Computed values

With HSE06, we obtain for interstitial H near the interface of Al2O3 on cation-terminated In0.5Ga0.5As(001) (0.4 Å into the amorphous Al2O3 from interface 1, the upper cation-terminated (001) face of In0.5Ga0.5As against Al2O3, bonded to 1 O at charge +1, bonded to 1 In at charge -1, Fermi level at the VBM of In0.5Ga0.5As, against H2 molecules) (remark: one site in one model; includes a wider rearrangement of the stack; not converged with the cell's size; not checked against measurements) a defect formation energy in charge state -1 of 1.59 eV.
With PBEsol on HSE06 geometries, we obtain for the Al–N complex (Al_Zr–N_O) in baddeleyite (zirconia) (charge +1, spin 1/2, on the O site with 3 Zr at a mean 2.09 Å, about C1 symmetry, nucleus: N with 1 O at 1.39 Å, 1 Al at 1.93 Å and 1 Zr at 2.24 Å, part of the defect and with the most spin) (remark: this charge is never the stable one) a ¹⁴N isotropic hyperfine coupling constant of 20.6 MHz, a ¹⁴N anisotropic hyperfine constant b (A∥ = a + 2b) of 37.1 MHz, a ¹⁴N NQCC of -5.94 MHz and an atomic spin population (Voronoi partitioning) of 0.722 electrons.
With r²SCAN on HSE06 geometries, we obtain for the Si–Si complex (Si_N–Si_N) in beta-silicon nitride (charge +1, spin 1/2, on the N site with 3 Si at a mean 1.73 Å and the N site with 3 Si at a mean 1.73 Å, about C3 symmetry, nucleus: N with 3 Si at 1.72 to 1.74 Å, 3.15 Å from the atom with the most spin, mean of 6 alike) (remark: this charge is never the stable one) a ¹⁴N NQCC of -2.02 MHz and an atomic spin population (Voronoi partitioning) of 0.017 electrons.
With r2SCAN, we obtain for Mn substituting for Ti at the (113) twin boundary in C54 TiSi2 (one solute atom per 0.72 nm², with a the shortest axis and c the longest) (remark: not checked against measurements; the fracture surfaces are metastable) a change in ideal work of separation per segregant atom, Rice-Wang thermodynamic model, segregant at its most favourable site on either fracture surface (negative if embrittling) of -0.20 eV, a change in the Griffith work of interfacial separation due to the solute (most stable site on either fracture surface) of -0.04 J/m² and a FS segregation energy of the solute from a substitutional site in bulk TiSi2, minimum-energy site on either fracture surface (negative = bound) of -1.18 eV.
With HSE06 on r²SCAN geometries, we obtain for an H atom (neighbours In at 1.78 Å (which has 4 O), Zn at 1.94 Å (4 O), Ga at 2.11 Å (5 O); nearest O at 2.36 and 2.41 Å) at an O vacancy with one H 3.9 Å away (charge -1; as H on metal; the missing O was bonded to 1 In and 2 Ga; the metals nearest to the vacant site are In at 1.4 Å, Ga at 1.7 Å, Zn at 2.2 Å, Ga at 2.8 Å and Zn at 3.6 Å) in a-In–Ga–Zn–O with cation ratio In:Ga:Zn = 1:2:1 (remark: such values missed their lab check, which had only other elements; a learned potential made the glass; metals trap two of the electrons, and in HSE06 such forms are almost never as stable as charge +1; the sign means little, as η is near 1) a ²H quadrupole coupling constant C_Q of 0.044 MHz and an asymmetry parameter η of the electric field gradient tensor of 0.99.
With r²SCAN on PBEsol geometries, we obtain for randomly placed Pd atoms on Al sites in Al [Fm-3m] (12.0 per 100 lattice sites) a DOS at E_F of 0.35 states/(eV atom).
Calculations on a single interstitial W atom in a-HfO2 (charge +5, mean over cells' lowest sites) with r2SCAN (remark: this method missed its lab check; a learned potential made the glass) yield a nearest-neighbor distance of W of 1.83 Å.
Calculations on an In dangling bond (backed by two P and one O) with added OH near the interface of HfO2 on In-terminated InP(001) (1.0 Å into the InP from interface 2, the lower cation-terminated (001) face of InP against HfO2) with r2SCAN (remark: one site in one model; the site was built around H, so may be tight; a lower structure may be missing; the passivant also bonds to other atoms; its depth differs with its charge; not checked against measurements) yield an E_pass with O2 and H2 molecules, E_F at midgap of InP, negative means exothermic of -2.38 eV and an energy of passivation by H2O with release of 1/2 H2 (exothermic if negative), Fermi level at mid-gap of InP of 0.10 eV.
With r2SCAN, we obtain for a Zn atom (bonded to 4 O at 1.91 to 2.09 Å) in a-GaZnO (Ga:Zn = 2:1) (defect-free, quenched sample 8) (remark: such values missed their lab check; a learned potential made the glass) a C_Q(⁶⁷Zn) of 31.6 MHz and an asymmetry parameter η of the electric field gradient tensor of 0.15.
Calculations on a Ga atom (bonded to 3 O and 1 H; to 4 O without the defect; 1.69 Å from the defect) at an O vacancy holding one H (charge +1; as H on metal; the missing O was bonded to 2 Ga and 1 Zn; nearest metals Ga at 1.8 Å, Ga at 1.8 Å, Zn at 2.6 Å, Zn at 3.2 Å and Ga at 3.4 Å) in amorphous In-Ga-Zn oxide (In:Ga:Zn = 1:3:6) with r2SCAN (remark: such values missed their lab check; a learned potential made the glass) yield a NQCC C_Q for Ga-71 of 18.0 MHz and an asymmetry parameter η of the electric field gradient tensor of 0.31.
Calculations on brittle cleavage along a (100) sheet of Fe solutes occupying Mo lattice sites in molybdenum [Im-3m] (2.52 Fe per nm² or 1 per 4 primitive cells of the plane, neutral cell, cut between atomic planes 1.58 Å apart, with Fe on the relaxed surface after cleaving) with r2SCAN (remark: not fully relaxed; r2SCAN probably overstates the clean faces' magnetism) yield a work function (of the face with Fe) of 3.70 eV.
Calculations on a single interstitial Ni atom in a-InGaZnO4 (charge +2, mean over cells) with HSE06 on r²SCAN geometries (remark: not checked against measurements; a learned potential made the glass) yield an E_m for migration 10 Å away from the lowest-energy site of 2.21 eV.
Calculations on a bilayer of ZrSSe (S-Zr-Se from the bottom) midway between AbC AcB and AbC BaC stacking (sites lettered from the bottom, anions in capitals) with HSE06-D3(BJ) on r²SCAN+rVV10 geometries (remark: not checked against measurements; sensitive to the layer spacing, which this method didn't relax) yield a ΔE vs. AbC AcB stacking of 20.38 meV per unit cell.
Calculations on vacancy-assisted Pd migration in AlOs [Pm-3m] (on Os's site, paired with a vacancy of Os, rich limits set by the pure elements or spontaneous vacancies, ignoring other compounds) with optB86b-vdW on r²SCAN geometries (remark: the same calculation in r2SCAN missed its lab check; an upper bound; diffusion in real samples may be far faster) yield an Os-rich activation energy for diffusion via equilibrium vacancies of 4.12 eV and an Al-rich activation energy for diffusion via equilibrium vacancies of 3.38 eV.
Calculations on In impurity in dinickel silicide [Pnma] (rich limits set by the pure elements or spontaneous vacancies, ignoring other compounds) with optB86b-vdW on r²SCAN geometries (remark: not checked against measurements) yield a Ni-rich equilibrium activation enthalpy of interstitial diffusion, with its most stable site as the zero of energy of 6.35 eV and a Si-rich equilibrium activation enthalpy of interstitial diffusion, with its most stable site as the zero of energy of 4.74 eV.
With harmonic transition-state theory on rev-vdW-DF2, we obtain for Zr(C2H5)I3* → Zr(C2H4)I3* + H* on D0₂₃-ZrAl3(110), Al-terminated (remark: this method missed its lab check on barriers; the barrier may be too low, as DFT didn't follow the whole path) a log10(k_1/s⁻¹), forward step, T = 200 °C of 6.8, a log10(k_1/s⁻¹), forward step, T = 300 °C of 7.9, a log10(k_1/s⁻¹), forward step, T = 400 °C of 8.7 and a 300 °C reverse rate constant per site at unit coverages, log10(k/s⁻¹) of 7.0.
Calculations on substitutional Pd in diamond (carbon) (charge 0, spin 1, about C3v symmetry, nucleus: Pd with 7 C at 1.85 to 2.50 Å, part of the defect and with the most spin) with HSE06 (remark: transition-metal guests' couplings missed their lab check; the orbital term is left out, and may be large) yield an axial term (A∥ − a)/2 of the hyperfine interaction with the palladium-105 nucleus of 30.0 MHz.
Calculations on hexagonal La2O3(0001), originally bare, with an adsorbed HF density of 7.5 nm⁻² (1.20 nm² cell) with r²SCAN+rVV10 (remark: a rebuilt layer, which a real surface needn't reach) yield a mean QTAIM charge of added fluorine bonded to 4 neighbouring La, with at least one such neighbour more than 0.6 Å above it of -0.83 e and an average bond distance r(F–La) for added F located more than 0.6 Å below the topmost of its 4 bonded La of 2.487 Å.
With HSE06-D3(BJ)//r²SCAN+rVV10, we obtain for the reaction In(CH3)2* → InCH3* + CH3* (decomposition of an adsorbed fragment; the group's CH3 moves to a surface Al atom that is three or more bonds from its site, and its In atom bonds to a surface N atom that is two bonds from its site) at two bonded surface atoms (Al-H and N-In(CH3)2) on otherwise bare AlN(10-10) surface (1.23 nm² cell) (remark: its k-points omit Γ, so the gap may be too wide; the saddle may be that of another motion) a calculated thin-slab E_g at the TS including surface states of 4.00 eV.
Calculations on an interstitial H atom near the interface of Al2O3 with Al0.25Ga0.75N(0001) (0.9 Å into the Al0.25Ga0.75N from interface 2, the N face, (000-1), of Al0.25Ga0.75N against Al2O3, bonded to 1 N at charge +1, bonded to 2 Al at charge -1, Fermi level at the VBM of Al0.25Ga0.75N, against H2 molecules) with HSE06 (remark: one site in one model; its depth differs with its charge; not checked against measurements) yield a defect formation energy in charge state -1 of 4.41 eV.
With r²SCAN+rVV10, we obtain for a non-defective O atom near the interface of amorphous Al2O3 on SnO(001) (2.6 Å into the amorphous Al2O3 from interface 2, total charge +1, reaction: O-H → H on another O, sought towards the channel's middle) (remark: one path at one site in one model; not checked against measurements) a forward barrier height of 0.03 eV, an activation energy of the reverse reaction of 1.18 eV and a reaction energy of -1.15 eV.
With rev-vdW-DF2//r²SCAN+rVV10, we obtain for SiHCl3 on the (101) face of fluorinated anatase TiO2 with 5.2 terminal F and 5.2 bridging F per nm² (coverage 0.86 per nm², intact) (remark: not checked against measurements) an adsorption energy E_ads (negative = exothermic) of -0.27 eV.
Calculations on a single Na adatom on the Ni(100) surface with transition-state theory on r²SCAN+rVV10 with RPBE's prefactor (remark: this method missed its lab check on barriers; only a scale, as the barrier is under 3 kT) yield an adatom hop rate per path along the easy diffusion direction at 25 °C of 1.3e+11 s⁻¹, an adatom hop rate per path along the easy diffusion direction at 100 °C of 2.1e+11 s⁻¹, an adatom hop rate per path along the easy diffusion direction at 250 °C of 3.9e+11 s⁻¹ and an adatom hop rate per path along the easy diffusion direction at 400 °C of 5.5e+11 s⁻¹.
With ωB97M-V/SMD//B3LYP-D4, we obtain for the aqueous cleavage of the Sn-O bond of SnF3-OSn(OH)3 (a cluster model of SnO2) by HF2⁻ (3 further explicit waters, etchant at 1 mol/L, a path on which the metal first binds the new group) (remark: this method missed its lab check; the metal has fewer neighbors than in many solids, so may react far more easily than its film; the metal may hold too few waters; ωB97M-V's barriers on metals are below measured ones; forms with a further bridge, which can be much lower, were left out) a Gibbs free energy barrier at 25 °C (largest rise from the reactants or any preceding minimum) of 81.6 kJ mol⁻¹ and a common logarithm of the transition-state theory (TST) rate per bond per second in 1 molar etchant at 25 °C of -1.5.